Calculated properties

We ran AM05 on a neutral vacant mercury site (Va_Hg) (site 2 of 3) in Hg6S2Se3Te (space group P-4m2, tetragonal) (calculated in a cell of 24 atoms) and found that its calculated energy separation between the highest filled and lowest empty states is 0.000 eV.
When a lithium-for-zinc substitution (Li_Zn) in ZnNaP (space group P6_3/mmc, hexagonal) (1 out of 8) is calculated with DD-RSH-CAM, the calculated energy separation between the highest filled and lowest empty states is 0.000 eV.
When a silver-for-palladium substitution (Ag_Pd) in PdP2 (space group Pa-3, cubic) (12.5% Ag doping) is calculated with GGA-PBEsol, the calculated energy separation between the highest filled and lowest empty states is 0.000 eV.
We ran LDA on the neutral zinc self-interstitial (Zn_i) in Zn3Cd4S4Se3 (space group R3m, rhombohedral) (calculated in a cell of 42 atoms) and found that its calculated energy separation between the highest filled and lowest empty states is 0.230 eV.
We ran HSE06 on a beryllium-for-gallium substitution (Be_Ga) in TlSe-type In0.5Ga0.5Te (1 out of 8) and found that its calculated energy separation between the highest filled and lowest empty states is 0.000 eV.
We ran HSE06 on Ga substituting for Cd (site 2 of 3) in MgCd3Te4 (space group Cm) (1 in 12) and found that its calculated energy separation between the highest filled and lowest empty states is 0.000 eV.
When a silicon-for-arsenic substitution (Si_As) in Ga4N2PAs (space group Amm2, orthorhombic) (1 out of 6) is calculated with HSE06, the calculated energy separation between the highest filled and lowest empty states is 0.000 eV.
When Pb substituting for Ga (next to 2 As and 2 Sb) in Ga4AsSb3 (space group P-4m2) (1 in 16) is calculated with HSE06, the calculated energy separation between the highest filled and lowest empty states is 0.000 eV.
We ran HSE06 on Rb substituting for Ba in BaSrBiSbO6 (space group R3) (1 in 4) and found that its calculated energy separation between the highest filled and lowest empty states is 0.000 eV.
We ran r²SCAN+rVV10 on Al substituting for Sn (site 1 of 2) in NaLiSn2Br6 (space group R3) (1 in 6) and found that its calculated energy separation between the highest filled and lowest empty states is 1.125 eV.
When a phosphorus-for-sulfur substitution (P_S) (site 3 of 4) in SnWS4 (space group P-3m1, trigonal) (1 out of 24) is calculated with HSE06+D3(BJ), the calculated energy separation between the highest filled and lowest empty states is 0.000 eV.
We ran HSE06 on a tin-for-lead substitution (Sn_Pb) (next to 2 Se and 4 Te) in Cd3Pb4SeTe6 (space group C2/m, monoclinic) (25% Sn doping) and found that its calculated energy separation between the highest filled and lowest empty states is 0.197 eV.
We ran HSE06 on Pd substituting for W (site 1 of 2) in monoclinic WO3 (space group P21/c) (1 in 8) and found that its calculated energy separation between the highest filled and lowest empty states is 0.000 eV.
We ran AM05 on Bi substituting for Se in BeAg2GeSe4 (space group I-4) (1 in 16) and found that its calculated energy separation between the highest filled and lowest empty states is 0.073 eV.
We ran DD-r²SCANH on a neutral vacant potassium site (Va_K) (site 1 of 2) in BiNb2K3O9 (space group P-3m1, trigonal) (calculated in a cell of 30 atoms) and found that its calculated energy separation between the highest filled and lowest empty states is 0.000 eV, its net spin magnetic moment per cell is 1 μ_B and its largest local spin magnetic moment μ_spin is 0.139 μ_B.
We ran HSE03 on a neutral Li interstitial in Ca6PtO8 (space group Fm-3m) (30-atom cell) and found that its calculated energy separation between the highest filled and lowest empty states is 1.651 eV, its net spin magnetic moment per cell is 1 μ_B and its largest local spin magnetic moment μ_spin is 0.578 μ_B.
We ran GGA-PBEsol on ordered InAs0.75Sb0.25 (space group Pmm2, orthorhombic) and found that its calculated energy separation between the highest filled and lowest empty states is 0.000 eV.
We ran DD-r²SCANH on an arsenic-for-tellurium substitution (As_Te) in ZnFr2Te2 (space group C2/c, monoclinic) (1 out of 12) and found that its calculated energy separation between the highest filled and lowest empty states is 2.045 eV, its net spin magnetic moment per cell is 1 μ_B and its largest local spin magnetic moment μ_spin is 0.366 μ_B.
When a neutral vacant calcium site (Va_Ca) in CrCa2PO7 (space group Cm, monoclinic) (calculated in a cell of 33 atoms) is calculated with HISS, the calculated energy separation between the highest filled and lowest empty states is 1.677 eV, the net spin magnetic moment per cell is 1 μ_B and the largest local spin magnetic moment μ_spin is 0.812 μ_B.
We ran DD-RSH-CAM on a neutral vacant chlorine site (Va_Cl) (4-fold site) in KGeCl3 (space group P-1, triclinic) (calculated in a cell of 30 atoms) and found that its calculated energy separation between the highest filled and lowest empty states is 3.061 eV, its net spin magnetic moment per cell is 1 μ_B and its largest local spin magnetic moment μ_spin is 0.224 μ_B.
We ran GGA-PBEsol on a neutral H interstitial in GeSi11 (space group R3) (48-atom cell) and found that its calculated energy separation between the highest filled and lowest empty states is 0.000 eV.
When a titanium-for-scandium substitution (Ti_Sc) in Rh3ScC (space group Pm-3m, cubic) (1 out of 8) is calculated with HSE06, the calculated energy separation between the highest filled and lowest empty states is 0.000 eV.
We ran HSE06 on Cu substituting for Cd (site 6 of 7) in Cd7S2Te5 (space group R3m) (1 in 21) and found that its calculated energy separation between the highest filled and lowest empty states is 0.000 eV.
When a gold-for-tin substitution (Au_Sn) in L12 SnPd3 (25% Au doping) is calculated with HSE06, the calculated energy separation between the highest filled and lowest empty states is 0.000 eV.
When an antimony-for-tin substitution (Sb_Sn) (site 1 of 2) in ordered Sn0.25Si0.25Ge0.5 (space group P-4m2, tetragonal) (12.5% Sb doping) is calculated with r²SCAN+rVV10, the calculated energy separation between the highest filled and lowest empty states is 0.000 eV.
When a gold-for-molybdenum substitution (Au_Mo) in wolframite-type MoNiO4 (space group P2/c, monoclinic) (1 out of 4) is calculated with HISS (remark: not the ground state), the calculated energy separation between the highest filled and lowest empty states is 1.827 eV, the net spin magnetic moment per cell is 7 μ_B and the largest local spin magnetic moment μ_spin is 1.758 μ_B.
When a neutral vacant antimony site (Va_Sb) (4-fold site) in Mg4RbSb3 (space group P4/mmm, tetragonal) (calculated in a cell of 32 atoms) is calculated with HSE06, the calculated energy separation between the highest filled and lowest empty states is 0.000 eV and the largest local spin magnetic moment μ_spin is 0.080 μ_B.
We ran SOGGA on a lithium-for-germanium substitution (Li_Ge) (site 3 of 5) in SnGe5S3Te3 (space group P1, triclinic) (1 out of 10) and found that its calculated energy separation between the highest filled and lowest empty states is 0.000 eV.
We ran DD-RSH-CAM on a nitrogen-for-oxygen substitution (N_O) (site 2 of 4) in BaLiPO4 (space group Cc, monoclinic) (1 out of 24) and found that its calculated energy separation between the highest filled and lowest empty states is 5.452 eV, its net spin magnetic moment per cell is 1 μ_B and its largest local spin magnetic moment μ_spin is 0.578 μ_B.
When a neutral strontium-on-sodium antisite (Sr_Na) in RuSr2NaO6 (space group P2_1/c, monoclinic) (calculated in a cell of 40 atoms) is calculated with B3LYP, the calculated energy separation between the highest filled and lowest empty states is 0.763 eV, the net spin magnetic moment per cell is 5 μ_B and the largest local spin magnetic moment μ_spin is 1.076 μ_B.
When an aluminum-for-germanium substitution (Al_Ge) (site 1 of 3) in CaGe3S4 (space group Pm, monoclinic) (16.7% Al doping) is calculated with SCAN+rVV10, the calculated energy separation between the highest filled and lowest empty states is 0.000 eV.
When Hg2Zn3Se5 (space group Cm) is calculated with r²SCAN+rVV10, the calculated energy separation between the highest filled and lowest empty states is 0.199 eV.